Calculated properties

Crystal & Symmetry & System & Method & Remark & net reaction energy per atom removed [eV] \\
\hline
bulk NiCl2 & R-3m & etch reaction NiCl2(s) + H2O(g) → NiCl(OH)(g) + HCl(g) & HSE06-D3(BJ)//r2SCAN+rVV10 & only r2SCAN+rVV10 has a lab check's verdict & 3.41 \\